Relaxed structures from a DFT study of the etch step CH2F2(g) → CH2F (on 1 Si) + F (on 1 Si) (CH2F2 breaking its C-F bond) on bare Si(111), with adatoms and rest atoms (2×2)

They can include metastable forms and reference structures, such as a clean host or a free molecule. Learned potentials proposed many of the starting structures, and made any amorphous part.

A slab (H12Si75), relaxed in r2SCAN+rVV10 with the first 36 atoms held:
87
Lattice="13.3149 0 0 -6.6574 11.531 0 0 0 25" pbc="T T F"
H 2.221 0.004 6
H 8.894 0.004 6.002
H 5.542 1.939 6.002
H 12.199 1.91 6.002
H 2.236 3.848 6.002
H 8.879 3.847 6
H -1.115 5.782 6.002
H 5.541 5.754 6.002
H -4.421 7.691 6.002
H 2.221 7.691 6
H -1.116 9.598 6.002
H 5.543 9.626 6.002
Si 2.219 0 7.497
Si 8.877 0 7.497
Si -1.11 1.922 7.497
Si 5.548 1.922 7.497
Si 2.219 3.844 7.497
Si 8.877 3.844 7.497
Si -1.11 5.766 7.497
Si 5.548 5.766 7.497
Si -4.438 7.687 7.497
Si 2.219 7.687 7.497
Si -1.11 9.609 7.497
Si 5.548 9.609 7.497
Si 0 0 8.282
Si 6.657 0 8.282
Si 3.329 1.922 8.282
Si 9.986 1.922 8.282
Si 0 3.844 8.282
Si 6.657 3.844 8.282
Si -3.329 5.766 8.282
Si 3.329 5.766 8.282
Si 0 7.687 8.282
Si 6.657 7.687 8.282
Si -3.329 9.609 8.282
Si 3.329 9.609 8.282
Si 0.071 0.002 10.626
Si 3.294 1.862 10.626
Si 9.952 1.984 10.625
Si 6.73 3.845 10.625
Si 9.952 5.706 10.625
Si 3.295 5.828 10.626
Si 0.071 7.689 10.626
Si 3.294 9.549 10.625
Si -3.363 9.672 10.626
Si 6.658 0.002 10.666
Si 0.001 3.845 10.666
Si 6.658 7.689 10.666
Si 11.096 0.001 11.065
Si 4.44 3.844 11.064
Si -2.218 7.688 11.065
Si 4.455 0.001 11.516
Si 1.102 1.937 11.517
Si 7.76 1.91 11.516
Si -2.202 3.845 11.516
Si 1.103 5.753 11.516
Si 7.76 5.781 11.516
Si 4.455 7.689 11.516
Si 1.102 9.624 11.516
Si 7.76 9.598 11.517
Si 11.1 0.006 13.333
Si 4.439 3.85 13.331
Si -2.216 7.694 13.332
Si 4.296 0.004 13.92
Si 1.184 1.801 13.92
Si 7.84 2.049 13.919
Si 10.954 3.848 13.919
Si 7.841 5.645 13.919
Si 1.181 5.892 13.92
Si 4.297 7.692 13.92
Si 1.183 9.489 13.919
Si -5.475 9.736 13.92
Si 8.986 0.003 14.447
Si 12.154 1.833 14.447
Si 5.495 2.019 14.446
Si 2.328 3.847 14.446
Si 5.496 5.677 14.446
Si -1.163 5.863 14.447
Si -4.329 7.691 14.446
Si -1.161 9.521 14.447
Si 5.495 9.706 14.447
Si 2.22 0.003 15.032
Si 8.878 3.847 15.03
Si 2.22 7.691 15.029
Si 11.097 0.004 15.73
Si 4.441 3.847 15.727
Si -2.218 7.691 15.73

A slab (CF2H14Si75), relaxed in r2SCAN+rVV10 with the first 36 atoms held:
92
Lattice="13.3149 0 0 -6.6574 11.531 0 0 0 25" pbc="T T F"
H 2.221 0.004 6
H 8.894 0.004 6.002
H 5.542 1.939 6.002
H 12.199 1.91 6.002
H 2.236 3.848 6.002
H 8.879 3.847 6
H -1.115 5.782 6.002
H 5.541 5.754 6.002
H -4.421 7.691 6.002
H 2.221 7.691 6
H -1.116 9.598 6.002
H 5.543 9.626 6.002
Si 2.219 0 7.497
Si 8.877 0 7.497
Si -1.11 1.922 7.497
Si 5.548 1.922 7.497
Si 2.219 3.844 7.497
Si 8.877 3.844 7.497
Si -1.11 5.766 7.497
Si 5.548 5.766 7.497
Si -4.438 7.687 7.497
Si 2.219 7.687 7.497
Si -1.11 9.609 7.497
Si 5.548 9.609 7.497
Si 0 0 8.282
Si 6.657 0 8.282
Si 3.329 1.922 8.282
Si 9.986 1.922 8.282
Si 0 3.844 8.282
Si 6.657 3.844 8.282
Si -3.329 5.766 8.282
Si 3.329 5.766 8.282
Si 0 7.687 8.282
Si 6.657 7.687 8.282
Si -3.329 9.609 8.282
Si 3.329 9.609 8.282
Si 0.071 0.001 10.625
Si 3.295 1.861 10.625
Si 9.953 1.985 10.625
Si 6.729 3.846 10.625
Si 9.953 5.707 10.626
Si 3.294 5.828 10.625
Si 0.071 7.689 10.625
Si 3.293 9.549 10.625
Si -3.362 9.672 10.625
Si 6.657 0 10.667
Si 0.001 3.845 10.668
Si 6.658 7.689 10.667
Si 11.095 0.001 11.064
Si 4.44 3.844 11.064
Si -2.218 7.689 11.069
Si 4.454 0.001 11.519
Si 1.103 1.936 11.517
Si 7.76 1.91 11.511
Si -2.203 3.846 11.517
Si 1.103 5.755 11.518
Si 7.761 5.781 11.517
Si 4.454 7.688 11.517
Si 1.103 9.623 11.52
Si 7.761 9.598 11.518
Si 11.104 0.004 13.332
Si 4.434 3.852 13.332
Si -2.214 7.698 13.337
Si 4.295 0.002 13.924
Si 1.186 1.799 13.922
Si 7.837 2.044 13.912
Si 10.958 3.848 13.921
Si 7.839 5.648 13.921
Si 1.183 5.896 13.924
Si 4.293 7.692 13.921
Si 1.183 9.487 13.925
Si -5.472 9.738 13.924
Si 8.986 0 14.441
Si 12.156 1.831 14.448
Si 5.493 2.017 14.441
Si 2.327 3.848 14.447
Si 5.493 5.678 14.447
Si 5.497 9.705 14.446
Si -1.162 5.866 14.45
Si -4.326 7.692 14.45
Si -1.159 9.524 14.458
Si 2.221 0.004 15.038
Si 8.877 3.844 15.021
Si 2.221 7.691 15.039
Si 11.096 0.001 15.728
Si 4.441 3.845 15.728
Si -2.216 7.694 15.734
F 6.835 0.333 16.972
H 8.483 1.335 17.52
H 6.909 2.257 17.53
C 7.413 1.311 17.741
F 7.23 0.981 19.042

A slab (CF2H14Si75), relaxed in r2SCAN+rVV10 with the first 36 atoms held:
92
Lattice="13.3149 0 0 -6.6574 11.531 0 0 0 25" pbc="T T F"
H 2.221 0.004 6
H 8.894 0.004 6.002
H 5.542 1.939 6.002
H 12.199 1.91 6.002
H 2.236 3.848 6.002
H 8.879 3.847 6
H -1.115 5.782 6.002
H 5.541 5.754 6.002
H -4.421 7.691 6.002
H 2.221 7.691 6
H -1.116 9.598 6.002
H 5.543 9.626 6.002
Si 2.219 0 7.497
Si 8.877 0 7.497
Si -1.11 1.922 7.497
Si 5.548 1.922 7.497
Si 2.219 3.844 7.497
Si 8.877 3.844 7.497
Si -1.11 5.766 7.497
Si 5.548 5.766 7.497
Si -4.438 7.687 7.497
Si 2.219 7.687 7.497
Si -1.11 9.609 7.497
Si 5.548 9.609 7.497
Si 0 0 8.282
Si 6.657 0 8.282
Si 3.329 1.922 8.282
Si 9.986 1.922 8.282
Si 0 3.844 8.282
Si 6.657 3.844 8.282
Si -3.329 5.766 8.282
Si 3.329 5.766 8.282
Si 0 7.687 8.282
Si 6.657 7.687 8.282
Si -3.329 9.609 8.282
Si 3.329 9.609 8.282
Si 0.07 0.002 10.626
Si 3.294 1.863 10.624
Si 9.952 1.985 10.626
Si 6.729 3.845 10.626
Si 9.951 5.705 10.626
Si 3.295 5.828 10.626
Si 0.072 7.689 10.626
Si 3.294 9.549 10.626
Si -3.363 9.671 10.625
Si 6.661 0.002 10.666
Si 0.001 3.845 10.667
Si 6.658 7.689 10.667
Si 11.095 0.001 11.066
Si 4.439 3.845 11.066
Si -2.218 7.688 11.063
Si 4.456 0.002 11.509
Si 1.102 1.936 11.516
Si 7.761 1.911 11.519
Si -2.202 3.845 11.517
Si 1.103 5.753 11.517
Si 7.76 5.78 11.517
Si 4.455 7.688 11.518
Si 1.103 9.624 11.518
Si 7.76 9.598 11.516
Si 11.097 0.006 13.334
Si 4.439 3.851 13.332
Si -2.218 7.693 13.332
Si 4.302 0.006 13.908
Si 1.182 1.806 13.92
Si 7.84 2.047 13.922
Si 10.953 3.848 13.921
Si 7.84 5.643 13.92
Si 1.182 5.892 13.921
Si 4.297 7.691 13.922
Si 1.185 9.491 13.922
Si -5.477 9.732 13.921
Si 12.152 1.832 14.449
Si 5.497 2.02 14.442
Si 5.496 5.674 14.449
Si -1.163 5.862 14.445
Si -4.33 7.688 14.446
Si -1.159 9.522 14.441
Si 5.493 9.707 14.449
Si 8.984 0.004 14.452
Si 2.33 3.848 14.45
Si 2.224 0.003 15.018
Si 8.877 3.845 15.033
Si 2.22 7.691 15.031
Si 11.091 0.004 15.731
Si 4.445 3.837 15.731
Si -2.217 7.691 15.728
F 6.594 0.027 16.895
H 4.598 0.092 17.113
C 5.506 0.151 17.72
F 5.569 1.373 18.309
H -1.084 10.912 18.49
